DFT results

| Formula | System | Method | Remark | ¹⁷O quadrupolar coupling constant C_Q [MHz] |
|---|---|---|---|---|
| low-density non-crystalline InGaZnO4 (mass density 5.53 g/cm³) | O atom (bonded to 1 In, 1 Ga and 1 Zn; to 1 In, 1 Ga and 2 Zn without the defect; 2.70 Å from the defect) at an O vacancy (charge +2; the missing O was bonded to 3 In and 1 Ga; nearest metals Ga at 2.1 Å, In at 2.4 Å, In at 2.4 Å, In at 2.6 Å and In at 3.1 Å) | HSE06 on r2SCAN geometries | such values missed their lab check; a learned potential made the glass | 3.11 |